{"compound": "LiInO2", "space_group": "I41/amd", "method": "r2SCAN", "atomic volume [Å³/atom]": 10.9}
{"compound": "triclinic Pb2TiReO6", "space_group": "P-1", "method": "HSE06", "computed minimum direct band gap [eV]": 1.67, "density ρ [g/cm³]": 9.98}
{"compound": "tetragonal BeGeP2", "space_group": "I-42d", "method": "r2SCAN+rVV10", "magnetic moment per atom [μ_B/atom]": 0.00}
{"compound": "monoclinic phosphorus oxynitride", "space_group": "Cc", "method": "r2SCAN", "energy above the convex hull of competing phases [meV atom⁻¹]": -53}